Computed values

Calculations on CoAg (space group R-3m) with PBEsol (remark: doubtful) yield a magnetocrystalline anisotropy energy E_MCA (positive favors an easy axis) of -0.100 meV/atom and a magneto-crystalline anisotropy energy (MAE) per volume (positive values favour an easy axis) of -1.164 MJ/m³. With PET-OMAD-S (machine-learned potential), we obtain for PdCu₈ (space group No. 139) a cell volume per atom of 11.7 A^3/atom. With SG4, we obtain for ZrTa5B6 (space group C2/m) (-2% biaxial strain in the (001) plane) a cell volume per atom of 11.9 A^3/atom. With LDA, we obtain for Sc₄PtInAlGa (space group No. 160) a near-Fermi-level density of states (DOS, window half-width ≈ 0.2 eV) of 0.597 states/eV per atom.